Within DFT (r2SCAN), h-ZrRuAs is found to have a ρ of 9.02 g/cm3, an energy relative to competing phases of 7 meV/atom, a cohesive energy (E_coh) of 5.90 eV/atom and a Fermi-level density of states of 0.79 per eV per atom.
Within PBE0, Ba3SrLa8F32 (Cm) (spin polarisation off) is found to have a ρ of 5.22 g/cm3.
LiCu6Zn3 (P2_1/m) was studied in DFT (r2SCAN), where its ρ equals 7.98 g/cm3, its energy relative to competing phases equals 22 meV/atom, its cohesive energy (E_coh) equals 3.02 eV/atom and its Fermi-level density of states equals 0.27 per eV per atom.
Within DFT (r2SCAN), CaTi2O5 (Pbam) is found to have a ρ of 3.80 g/cm3, an energy relative to competing phases of -7 meV/atom and a cohesive energy (E_coh) of 6.62 eV/atom.
Within r2SCAN+rVV10, Ca3Ni2Ga9 (Immm) is found to have a ρ of 5.89 g/cm3, an energy relative to competing phases of 59 meV/atom, a cohesive energy (E_coh) of 3.61 eV/atom and a Fermi-level density of states of 0.34 per eV per atom.
Within DFT (r2SCAN), Ag2HgGeTeSe3 (P1) is found to have a ρ of 6.43 g/cm3, an energy relative to competing phases of 19 meV/atom and a cohesive energy (E_coh) of 2.71 eV/atom.
Within DFT (r2SCAN), YHf4N5 (I4/m) is found to have a ρ of 12.01 g/cm3, an energy relative to competing phases of 55 meV/atom, a cohesive energy (E_coh) of 7.24 eV/atom and a Fermi-level density of states of 0.28 per eV per atom.
WMoB (Fmmm) was studied in DFT (r2SCAN), where its ρ equals 13.13 g/cm3, its energy relative to competing phases equals 50 meV/atom and its Fermi-level density of states equals 0.61 per eV per atom.
Within DFT (r2SCAN), LiBa3Ir2O9 (P63/mmc) (no spin) is found to have a ρ of 7.66 g/cm3, a cohesive energy (E_coh) of 5.14 eV/atom and a Fermi-level density of states of 0.661 per eV per atom.
ZrCuSiAs (P4/nmm) was studied in DFT (r2SCAN), where its ρ equals 6.63 g/cm3, its energy relative to competing phases equals 13 meV/atom, its cohesive energy (E_coh) equals 4.95 eV/atom and its Fermi-level density of states equals 0.15 per eV per atom.
Within DFT (r2SCAN), Sr2Ga2F10·H2O (Cmce) is found to have a ρ of 4.26 g/cm3, an energy relative to competing phases of -13 meV/atom and a cohesive energy (E_coh) of 4.59 eV/atom.
Sc3AgGa2 (P-3m1) was studied in DFT (r2SCAN), where its ρ equals 5.52 g/cm3, its energy relative to competing phases equals 28 meV/atom, its cohesive energy (E_coh) equals 3.98 eV/atom and its Fermi-level density of states equals 0.61 per eV per atom.
Within r2SCAN+rVV10, Y2InAl2 (P4/mbm) is found to have a ρ of 4.89 g/cm3, an energy relative to competing phases of 41 meV/atom, a cohesive energy (E_coh) of 4.33 eV/atom and a Fermi-level density of states of 0.55 per eV per atom.
Pt3Bi4Te2 (P31m) was studied in r2SCAN+D4, where its ρ equals 11.69 g/cm3, its energy relative to competing phases equals 26 meV/atom and its Fermi-level density of states equals 0.38 per eV per atom.
Within r2SCAN+rVV10, FeGa3 (P4_2/mnm) is found to have a ρ of 7.16 g/cm3, an energy relative to competing phases of -21 meV/atom and a cohesive energy (E_coh) of 3.61 eV/atom.
Within r2SCAN+rVV10, BeGeSb2 (I-42d) is found to have a ρ of 5.38 g/cm3, an energy relative to competing phases of 15 meV/atom and a cohesive energy (E_coh) of 3.37 eV/atom.
Zr6P2O (C2/m) was studied in DFT (r2SCAN), where its ρ equals 6.49 g/cm3, its energy relative to competing phases equals 24 meV/atom, its cohesive energy (E_coh) equals 6.30 eV/atom and its Fermi-level density of states equals 0.53 per eV per atom.
Within r2SCAN+rVV10, FeCd3In8Sn4As16 (I-4m2) is found to have a ρ of 5.61 g/cm3, an energy relative to competing phases of 25 meV/atom and a cohesive energy (E_coh) of 3.14 eV/atom.
Within r2SCAN+U, CuV5O12 (C2/m) is found to have a ρ of 4.58 g/cm3 and an energy relative to competing phases of 39 meV/atom.
MgHf2N3 (Immm) was studied in DFT (r2SCAN), where its ρ equals 10.44 g/cm3, its cohesive energy (E_coh) equals 6.56 eV/atom and its Fermi-level density of states equals 0.177 per eV per atom.
Ag8Zn4Sc3NbF28 (P1) was studied in DFT (r2SCAN), where its ρ equals 5.13 g/cm3, its energy relative to competing phases equals 73 meV/atom and its cohesive energy (E_coh) equals 4.23 eV/atom.
Within DFT (r2SCAN), CuCoS4 (P21/c) is found to have a ρ of 4.63 g/cm3, an energy relative to competing phases of 35 meV/atom, a cohesive energy (E_coh) of 3.72 eV/atom and a Fermi-level density of states of 0.33 per eV per atom.
Within DFT (r2SCAN), BaThCd4 (P6/mmm) is found to have a ρ of 7.52 g/cm3, an energy relative to competing phases of -7 meV/atom, a cohesive energy (E_coh) of 2.35 eV/atom and a Fermi-level density of states of 0.68 per eV per atom.
Mg3Zn12SnS16 (I-43m) (no spin) was studied in DFT (r2SCAN), where its ρ equals 3.70 g/cm3 and its cohesive energy (E_coh) equals 3.29 eV/atom.